## CuAu-ordered GaAlAs2 (P-4m2), interstitial C, an ordered alloy
r2SCAN with HSE06 band edges results
remark: a lower state may be missing; a charge may not be stable
trap level Et − Ev (0/1−): 1.35 eV
trap depth Ec − Et (0/1−): 0.49 eV
trap level Et − Ev (1−/2−): 1.43 eV
trap depth Ec − Et (1−/2−): 0.42 eV

## Si-doped monoclinic (P21/c) HfO2 with 6.25% of the cation sites substituted, the dopants filling adjacent cation planes in turn, normal to the polar phase's c axis, Hf30Si2O64 supercell, zero stress
r2SCAN+rVV10 results
remark: not checked against measurements
average ion-clamped dielectric constant ε∞: 4.49

## amorphous mixed oxide of indium, gallium and zinc in the atomic proportions 4:2:3, O atom (bonded to 2 In and 1 Ga; 2.89 Å from the defect) at an O vacancy holding two H (charge +2; as one H on metal and a hydroxyl; the missing O was bonded to 3 In; nearest metals In at 2.1 Å, In at 2.5 Å, Zn at 2.8 Å, In at 2.9 Å and Zn at 3.4 Å)
r2SCAN results
remark: not checked against measurements; a learned potential made the glass; without the cell's charged background, about 0.2 eV higher per unit of positive charge; with the core hole its sign may differ
initial-state contribution to the O 1s binding energy shift from the average over O atoms in the defect-free film: -0.04 eV
initial-state O 1s core-level shift (CLS) from the same atom's binding energy in the pristine structure: -0.01 eV

## gaseous Te(OH), name: hydroxotellurium
binary-encounter-Bethe (BEB) theory on Hartree-Fock orbitals with an ωB97M-V threshold results
remark: not checked against measurements
Maxwellian electron-impact ionization rate coefficient at Te = 2 eV: 4.9e-16 m³/s
Maxwellian electron-impact ionization rate coefficient at Te = 3 eV: 2.9e-15 m³/s
Maxwellian electron-impact ionization rate coefficient at Te = 5 eV: 1.4e-14 m³/s
Maxwellian electron-impact ionization rate coefficient at Te = 10 eV: 5.9e-14 m³/s

## organosilicate glass (SiCOH) with one methyl group to three Si (modelled as Si30C10O55H30), reaction Si-CH3 + NH3 → Si-NH2 + CH4 of one molecule with one Si-CH3 bond, at one 1.83 Å bond picked as typical, with the attacked Si bonded to 3 O and 1 C, and the leaving C to 3 H and 1 Si at angles of 108°, 112° and 113° to the bond
r2SCAN+rVV10 results
remark: the glass is a bond-switching model
ΔE_ZPE (free gas + empty glass → pre-reactive complex): 0.07 eV
zero-point energy (ZPE) contribution to the transition state energy, referenced to the isolated molecule and the empty glass: -0.06 eV
zero-point contribution to the reaction energy (referenced to the isolated molecule and the empty glass, by-product in the gas phase): -0.01 eV

## free-standing h-BN monolayer with an Mo adatom
dielectric-dependent range-separated hybrid r2SCAN results
remark: the conduction band edge is a weakly bound state; such values missed their lab check
trap depth Ec − Et (1+/0): 5.03 eV

## reaction C2* → 2 C* on Al-terminated γ-TiAl(110)
harmonic transition-state theory on r2SCAN+rVV10//rev-vdW-DF2 results
remark: the same calculation in rev-vdW-DF2 missed its lab check on barriers; the saddle has no imaginary mode on a rigid slab; the surface itself rearranges; the barrier may be too low, as DFT didn't follow the whole path; the slab's lower magnetic state isn't used
log₁₀ of the forward rate constant kf (s⁻¹) at 200 °C: 2.2
log₁₀ of the forward rate constant kf (s⁻¹) at 300 °C: 4.0
log₁₀ of the forward rate constant kf (s⁻¹) at 400 °C: 5.3
log10 of the reverse rate constant in s⁻¹ at 300 °C, per site at unit coverages: -0.6

## gas-phase dissociative electron attachment e⁻ + GaMeCl → GaCl + CH3⁻
B2GP-PLYP-D3(BJ)//ωB97X-D3(BJ) results
remark: not checked against measurements
0 K thermochemical threshold energy: 0.87 eV

## Hf2Si (I4/mcm), cell and coordinates from the r²SCAN meta-GGA
PBEsol results
specific Sharvin conductance, (001) plane: 0.547 ×10¹⁵ S/m²
specific Sharvin conductance, (100) plane: 0.290 ×10¹⁵ S/m²
specific Sharvin conductance, (110) plane: 0.285 ×10¹⁵ S/m²
specific Sharvin conductance, (101) plane: 0.478 ×10¹⁵ S/m²
specific Sharvin conductance, (111) plane: 0.434 ×10¹⁵ S/m²

## AlP (F-43m), substitutional Y on the Al site at the (111) intrinsic stacking fault, in the q = 0 charge state
PBEsol on rescaled r2SCAN geometries (VASP) results
remark: not checked against measurements
ΔE_seg (site adjacent to the fault plane, nearest position, negative = segregation favored): -0.137 eV

## clean Si(100)-p(2×2) surface with asymmetric dimers, Mo atom (in Cl2MoO; bonded to O and 2 Cl, and to Si of the surface) of reacted MoOCl4 (split into Cl2MoO (on Si) and 2 × Cl (on Si)), surface coverage 0.85 nm⁻²
PBEsol ΔSCF on r2SCAN+rVV10 geometries results
remark: not checked against measurements; other products may be lower; less sure, as electrons probably drifted into a level that the hole pulls down; less sure for a transition metal in a compound
Mo 3d5/2 BE relative to that of Mo coordinated to O and 4 Cl in MoOCl4 vapor: -5.51 eV

## bare W(110), Hf(NO3)4 adsorbed on a full inhibitor layer of bis(dimethylamino)dimethylsilane (bound by SiMe2(NMe2)2 → SiC4H12N* + C2H6N*; 1.3 per nm²), 1.48 nm² cell
rev-vdW-DF2//r2SCAN+rVV10 results
remark: not checked against measurements; the adsorbed precursor is ionized, so this holds only at about one per cell
E_ads of the molecule (negative = bound): -0.88 eV